PBEsol gives Ca6As2ICl2Br3 (Pmm2, orthorhombic) an energy of formation of -1.9 eV/atom.

PW91 gives the (0 0 1) face of rock salt InAs (Fm-3m, cubic) (slab thickness = 16.9 Å) a computed band gap of 0.0 eV. Measurements on bulk InAs (phase not stated) find a band gap of 0.36 eV (direct, approximate value).

optB88-vdW predicts that a Mg substitutional on Sb (site 1 of 3) in BiSb3Se6 (Cm, monoclinic) (1 out of 9) has a computed widest gap near the Fermi level of 0.280 eV and a computed gap between filled and empty levels of 0.000 eV.

r2SCAN gives the neutral N vacancy in Ti3AlN4 (P-43m, cubic) (supercell size: 32 atoms) a density of states within about 0.4 eV of the Fermi level of 0.512 states/eV per atom.

PBE gives In3Al2P5 (Imm2, orthorhombic) a mean electron mass of 0.11 m_e.

PBE gives PtInGa (F-43m, cubic) a lowest optical phonon at the zone centre (negative if imaginary) of 124.5 cm⁻¹.

PBE gives a neutral Si-on-Ge antisite in Si4GeSn3 (R3m) (32-atom cell, from the pure elements) (remark: doubtful: it includes the strain energy of another functional's geometry) a defect formation energy of 0.1 eV.

r2SCAN gives the (11-20) face of gray antimony (Sb) (slab thickness = 4.4 Å) a work function of 4.5 eV. When Sb (R-3m) is measured, the work function is 4.56 eV (approximate, photoelectric threshold).

LDA gives TaNbWSe4S2 (Cm) a computed band gap of 0.0 eV.

PBEsol gives HfZrN2 (P-6m2, hexagonal) an elastic constant C33 of 562.4 GPa, an elastic constant C44 of 130.3 GPa, a Poisson's ratio (Hill average) of 0.248, a longitudinal speed of sound in a polycrystal of 6.814 km/s, a transverse speed of sound in a polycrystal of 3.945 km/s and an elastic Debye temperature of 576.2 K.

LAK gives a 2D sheet of Hg2SiO4 (Fddd, orthorhombic) (2-layer) an electron affinity of 4.0 eV.

r2SCAN predicts that W3Al (Immm, orthorhombic) has a density of 15.41 g/cm³, a mean distance to the nearest neighbour of 2.678 Å, a lattice constant a of 3.199 Å, a lattice constant b of 4.434 Å, a lattice constant c of 8.793 Å and a mean distance from W to its 8 nearest neighbours of 2.718 Å.